Crystal, Space group, System, Functional, Remark, Result
the reaction AlCl* → Al* + Cl* on Al-terminated D023-ZrAl3(110), -, -, harmonic transition-state theory on r²SCAN+rVV10//rev-vdW-DF2, the same calculation in rev-vdW-DF2 missed its lab check on barriers, "log10 of the forward rate constant in s⁻¹ (200 °C) 7.9; log10 of the forward rate constant in s⁻¹ (300 °C) 8.7; log10 of the forward rate constant in s⁻¹ (400 °C) 9.2; log10 of the backward rate constant in s⁻¹ (300 °C, per site at unit coverages) 6.5; log10 of the reaction probability per collision from the gas (300 °C) 0.0"
substitutional Li on the Ni site in amorphous Ni50Ta50, -, mean over sites, PBEsol on r²SCAN geometries, not checked against measurements; a learned potential made the glass; only 2 sites gave a value, substitution energy (against bulk Li and bulk Ni) 1.37 eV
reaction Mo(PhMe)2(g) + 6 H2(g) → Mo(s) + 7 C2H4(g), -, -, optB88-vdW//rev-vdW-DF2, "this method missed its lab check, putting depositions too far uphill", electronic reaction energy 1.16 eV; reaction free energy with each gas at 1 bar (200 °C) 0.63 eV; reaction free energy with each gas at 1 bar (300 °C) 0.37 eV; reaction free energy with each gas at 1 bar (400 °C) 0.14 eV
gaseous PdCp2, -, name: bis(cyclopentadienyl)palladium, binary-encounter-Bethe (BEB) theory on Hartree-Fock orbitals with an ωB97M-V threshold, not checked against measurements; a ground state's spin is unsure, total electron-impact ionization cross section at 50 eV 25.6 Å²; total electron-impact ionization cross section at 70 eV 27.1 Å²; total electron-impact ionization cross section at 100 eV 26.4 Å²; total electron-impact ionization cross section at 200 eV 21.1 Å²; total electron-impact ionization cross section at 500 eV 12.5 Å²; total electron-impact ionization cross section at 1000 eV 7.63 Å²
reaction in which H2O2 oxidizes the Si-Si bond of the silicon model cluster Si(SiH3)(OH)2-SiH3 in water, -, "no further explicit waters, etchant at 1 mol/L, one-step oxidation", ωB97M-V/SMD//B3LYP-D4, "this method missed its lab check; probably too high, as this functional overestimates saddles with a long O-O bond", "electronic energy of the transition state relative to the separated reactants (2 Si-O bonds form, Si-Si breaks, O-O breaks and H transfer) 91.8 kJ/mol"
"hydroxylated wurtzite ZnO(0001), with 5.6 bridging OH per nm²", -, "N atom (bonded to 2 C and Hf, and to Zn of the surface; one of 2 alike) of intact adsorbed Hf(NMe2)4, coverage 0.92 per nm²", r²SCAN ΔSCF on r²SCAN+rVV10 geometries, "its lab check passed, but had no case like this; the slab has an unscreened polarization field; the slab's own field lowers the top's lines by roughly 0.2 eV against the substrate's; a bond of the surface opens", "core-level N 1s binding energy (from the vacuum level of the adsorbate-free surface, calibrated to one measured line) 401.26 eV"
wurtzite GaN, "P63mc, No. 186", "defect pair of substitutional P on the N site and a Ga self-interstitial (P_N–Ga_i), charge +1, C1 symmetry", r2SCAN, -, mean distance from P to 5 Ga neighbours (for the defect's P) 2.277 Å; net spin moment 0 μB
the gas-phase ligand exchange VCl4 + SiH3N(CH3)2 → V(N(CH3)2)Cl3 + SiH3Cl, -, -, transition-state theory with Eckart tunneling on ωB97M-V//ωB97X-D3(BJ), not checked against measurements, "log10 of the rate constant in cm³ molecule⁻¹ s⁻¹ (100 °C, high-pressure limit) -19.3; log10 of the rate constant in cm³ molecule⁻¹ s⁻¹ (200 °C, high-pressure limit) -18.5; log10 of the rate constant in cm³ molecule⁻¹ s⁻¹ (300 °C, high-pressure limit) -18.0; log10 of the rate constant in cm³ molecule⁻¹ s⁻¹ (400 °C, high-pressure limit) -17.6"
"a single Al adatom at an A step (with a square microfacet), with In in every second site of its edge, of Al(111)", -, -, r²SCAN+rVV10, "this method missed its lab check on metal adatoms; the added element's arrangement is assumed; one such structure, met by chance", "adsorption energy from the free atom, once it has entered or rearranged the surface -3.773 eV"
corundum (Al2O3), -, "substitutional Ir on the Al site (IrAl), charge -2, spin 1, about C3 symmetry, nucleus: O with 3 Al at 1.78 to 1.91 Å and 1 Ir at 2.32 Å, 2.32 Å from the atom with the most spin, mean of 3 alike", HSE06, this charge is never the stable one, isotropic ¹⁷O hyperfine coupling a -39.9 MHz; axial ¹⁷O hyperfine coupling b (A∥ = a + 2b) -6.16 MHz; quadrupole coupling eQVzz/h of ¹⁷O 2.26 MHz; field-gradient asymmetry η 0.68; net spin on the atom (in its Voronoi cell) 0.080 electrons; net s spin on the atom (in its PAW sphere) 0.009 electrons
heavily Ga-doped 4H-SiC (P6_3mc) with 6.25% substitution on the Si sublattice (3.0×10²¹ cm⁻³), -, "periodic array of neutral dopants, site beside 4 C (hexagonal), at the undoped r2SCAN lattice, site symmetry 3m, no spin-orbit coupling", HSE06 on r²SCAN geometries, "not checked against measurements; another form is close in energy, and other methods may prefer it; unreliable, as the coarse k-mesh may polarize the carriers falsely; its carriers are neither clearly free nor bound", spin splitting of the conduction band edge (minority minus majority) 0.019 eV
monoclinic ZrO2, P21/c, "Fe on Zr's site, net spin 6 μB at charge +2 and 5 μB at charge +1", r2SCAN, the spin is unsure; one charge would lose its carrier to a band, mass-weighted displacement ΔQ between the charge states (+2/+1) 2.06 amu^½ Å; largest displacement of an atom between the charge states (+2/+1) 0.14 Å
H-terminated Si(111) (apart from the reaction site), -, "band of the Si-Si stretch of SiH bonded to two Cl and Si (mixed with the motion of the slab's own bonds; symmetric Si-Cl stretch of Cl bonded to Si; one mode per cell) at the reacting site after the step SiHCl3(g) → SiHCl2* + Cl* (at two neighbouring top atoms (bare Si and bare Si)), 1.2 nm² cell", PBEsol, "not checked against measurements; the product may have lower forms; less sure, as it couples to atoms that were held; rough, from few k-points", "infrared intensity (per cell, summed over both in-plane directions) 2.2 km/mol"
In2O3 in the amorphous state, -, "O atom (bonded to 4 In; 3.47 Å from the defect) at two interstitial H from a split H2 (charge 0; as one H on metal and a hydroxyl; the metals nearest to either H are In at 1.7 Å, In at 2.7 Å, In at 2.8 Å, In at 2.9 Å and In at 3.2 Å)", HSE06 on r²SCAN geometries, such values missed their lab check; a learned potential made the glass; includes a lasting rearrangement of the glass, quadrupole coupling C_Q of ¹⁷O -2.02 MHz
gas-phase silylation reaction Pt(CH3)2(cod) + SiHCl3 ⟶ Pt(SiCl3)(CH3)(cod) + CH4, -, "cod: 1,5-cyclooctadiene", ωB97X-D3(BJ), -, "transition-state entropy at 298 K and 1 bar (relative to the separated reactants, singlet path, step 2 of 2) -189.2 J/(mol K); zero-point contribution to the transition-state enthalpy (relative to the separated reactants, singlet path, step 2 of 2) 5.4 kJ/mol"
an N dangling bond (backed by three Ga) with added F near the interface of Si3N4 on the polar faces of Al0.25Ga0.75N, -, "1.0 Å into the Al0.25Ga0.75N from interface 2, the N face, (000-1), of Al0.25Ga0.75N against Si3N4", r2SCAN, "one site in one model; the site was built around H, so may be tight; a lower structure may be missing; the passivant doesn't stay bonded at the defect; the defect moves or rebonds away from this site; its depth differs with its charge; not checked against measurements", "passivation reaction energy (negative if exothermic) exchanging atoms with F2 molecules (Fermi level at mid-gap of Al0.25Ga0.75N) -1.90 eV; passivation reaction energy (negative if exothermic) from HF, releasing 1/2 H2 (Fermi level at mid-gap of Al0.25Ga0.75N) 0.91 eV"
beta-Ga2O3, -, "defect pair of substitutional C on the O site and interstitial Li (C_O–Li_i), charge 0, spin 1/2, on the O site with 4 Ga at a mean 2.01 Å, about C1 symmetry", DD-PBE0 on HSE06 geometries, this charge is never the stable one, net spin on all the C atoms 0.68 electrons; net spin on all the Ga atoms 0.11 electrons; net spin on all the Li atoms 0.00 electrons; net spin on all the O atoms 0.21 electrons
"AlN(0001), with three F for every four top Al atoms", -, "surface Al atom (bonded to 3 N; 1.9 Å below the adsorbate-free surface's top heavy atom) beside intact adsorbed ZnEt2, coverage 1.00 per nm²", r²SCAN on r²SCAN+rVV10 geometries, "the slab has an unscreened polarization field; at best metastable, as a reacted form is lower; a bond of the surface opens", "Bader charge of Al (ground state) 2.39 e; Bader charge of Al (with the core hole, counting its charge) 2.58 e"
ZB GaAs, -, "interstitial Ti (Ti_i), charge +1, 3 unpaired electrons", PBEsol, -, distance from Ti to Ga (the 4 nearest Ga) 2.63 Å; stretching force constant between Ti and Ga (the 4 nearest Ga) 3.7 eV/Å²; distance from Ti to As (the 6 nearest As) 2.84 Å; stretching force constant between Ti and As (the 6 nearest As) 1.8 eV/Å²
the reaction HBr* → Br* + H* on Si/Ti-terminated C54-TiSi2(131) (axes a < b < c), -, -, optB88-vdW//rev-vdW-DF2, not checked against measurements, reaction energy (each species adsorbed separately) -1.70 eV
TiN(001)/P4mm-PbZr0.5Ti0.5O3(001)/TiN(001) capacitor under short-circuit boundary conditions, -, "17 cation planes thick, ending in PbO, ordered alloy, rock-salt TiN strained to fit the film, abrupt single-domain model", LDA on r²SCAN+rVV10 geometries, "not checked against measurements; the electrode is strained by up to 5.5%; sensitive to spin; a band edge is near the Fermi level in r2SCAN+rVV10, so carriers may spill into the film", out-of-plane electric field in the film (negative if it opposes the polarization) 1.1 MV/cm
amorphous In-Zn oxide (In:Zn = 1:5), -, "Zn atom (bonded to 4 O; 2.35 Å from the defect) at interstitial H (charge +1; as a hydroxyl; nearest metals Zn at 2.3 Å, Zn at 2.4 Å, Zn at 2.5 Å, Zn at 2.6 Å and Zn at 3.1 Å)", r2SCAN, such values missed their lab check; a learned potential made the glass, quadrupole coupling C_Q of ⁶⁷Zn 20.0 MHz; field-gradient asymmetry η 0.89
clean platinum (111) surface, -, "ordered monolayer of the alcohol C18H38O (R-OH → RO* + ½ H2, R = octadecyl), 4.28 molecules per nm², 2 per cell", BEEF-vdW on rev-vdW-DF2 geometries, this kind of calculation missed its lab check; such changes were mostly too negative, change in work function on coating -0.89 eV
"loss of one Cl atom from adsorbed Al(CH3)2Cl2 to the surface, forming Al(CH3)2Cl* and Cl*, on Al-terminated Ni2Al3(10-11)", -, -, harmonic transition-state theory on RPBE//rev-vdW-DF2, -, "log10 of the forward rate constant in s⁻¹ (200 °C) 9.3; log10 of the forward rate constant in s⁻¹ (300 °C) 9.8; log10 of the forward rate constant in s⁻¹ (400 °C) 10.2; log10 of the backward rate constant in s⁻¹ (300 °C, per site at unit coverages) 8.4"
HfZrO4, "Pc, No. 7", "defect pair of substitutional Mg on the Hf site and an O vacancy defect (MgHf–VO), on the O site with 2 Hf + 1 Zr neighbours at a mean 2.11 Å, net spin 1 μB at charge -1 and 0 μB at charge -2, in a metastable form at charge -2", HISS, this method missed its lab check, transition level above valence band (-1/-2) 5.49 eV; transition level below conduction band (-1/-2) 1.00 eV
Er-doped tetragonal (P42/nmc) ZrO2 with Er on 6.25% of cation sites and compensating vacancies on 1.56% of O sites, -, "clamped to the polar phase's (111) plane at 0% biaxial strain, in its own lowest orientation, one quasi-random Zr30Er2O63 cell", PBEsol, the same calculation in r2SCAN+rVV10 missed its lab check, energy relative to the polar Pca21 film 0.8 meV per formula unit
"magnesium and tungsten co-doped Hf0.5Zr0.5O2, antipolar orthorhombic phase (Pbca), at 3.12% and 3.12% of cation sites, respectively", -, "stress-free, one quasi-random Hf15Zr15MgWO64 cell", r²SCAN+rVV10, -, mean Bader charge of Mg 1.78 e; mean Bader charge of Hf 2.73 e; mean Bader charge of Zr 2.69 e; mean Bader charge of W 3.14 e; mean Bader charge of O -1.35 e
"HfO2 (amorphous, 6.7 surface F per nm²)", -, "Hf atom (bonded to 4 Cl, and to 2 F of the surface) of intact adsorbed HfCl4, coverage 0.84 per nm²", HSE06 ΔSCF on r²SCAN+rVV10 geometries, "not checked against measurements; one small patch, and a learned potential made the glass; the surface is metastable, as it has a lower form; a bond of the surface opens; less sure for a transition metal in a compound", core-level Hf 4f7/2 binding-energy shift (relative to Hf bonded to 4 Cl in gaseous HfCl4) -1.34 eV
"bare cubic TaN(100), distorted", -, "surface Ta atom (bonded to 5 N, and to 2 N of the adsorbate; 0.5 Å below the adsorbate-free surface's top heavy atom) beside intact adsorbed N2, coverage 0.65 per nm²", r²SCAN ΔSCF on r²SCAN+rVV10 geometries, "its lab check passed, but had no case like this; the thin slab distorts; the surface is metastable, as it has a lower form; the slab is probably too thin, so it may be 0.4 eV off; its calibration, in a metal, may not carry over", "core-level Ta 4f7/2 binding energy (from the Fermi level, calibrated to one measured line) 24.00 eV"
"H3O⁺-promoted hydrolysis in water of the Al-O bond in Al(OH)2(H2O)-OSi(OH)3, a cluster model of aluminum silicate", -, "3 further explicit waters, etchant at 1 mol/L, hydrolysis", ωB97M-V/C-PCM//B3LYP-D4, "this method missed its lab check; the change with temperature is unreliable; the metal has fewer neighbors than in many solids, so may react far more easily than its film; the metal may hold too few waters; ωB97M-V's barriers on metals are below measured ones; forms with a further bridge, which can be much lower, were left out", "log10 of the Eyring rate per bond in s⁻¹ (80 °C, 1 mol/L of etchant) 4.6; log10 of the Eyring rate per bond in s⁻¹ (160 °C, 1 mol/L of etchant) 6.2"
α-cristobalite SiO2(101) surface with 4.9 single silanol groups per nm², -, "surface O atom (bonded to H and Si, and to Fe of the adsorbate; level with the adsorbate-free surface's top heavy atom) beside the adsorbed product of the step O-Fe(C5H5)* + H2O → O-Fe(OH)* + CpH (earlier: FeCp2 binds at O-H and loses Cp as CpH), coverage 0.61 per nm²", PBEsol ΔSCF on r²SCAN+rVV10 geometries, "its lab check passed, but had no case like this; the product may have lower forms; less sure, as electrons probably drifted into a level that the hole pulls down", "core-level O 1s binding energy (from the vacuum level of the adsorbate-free surface, calibrated to one measured line) 539.29 eV; core-level O 1s binding-energy shift (relative to the substrate's own line) 1.35 eV"
the reaction NH* + O* → OH* + N* on Hf/N-terminated HfN(100), -, -, harmonic transition-state theory on optB88-vdW//rev-vdW-DF2, the same calculation in rev-vdW-DF2 missed its lab check on barriers, "log10 of the forward rate constant in s⁻¹ (200 °C, per site at unit coverages) 2.2; log10 of the forward rate constant in s⁻¹ (300 °C, per site at unit coverages) 3.9; log10 of the forward rate constant in s⁻¹ (400 °C, per site at unit coverages) 5.1; log10 of the backward rate constant in s⁻¹ (300 °C, per site at unit coverages) 11.0"